InAuO (space group P4/mmm); GGA-PBEsol; wavenumber of the lowest-lying optical phonon at the Brillouin zone centre (negative if imaginary) -43.55 cm^-1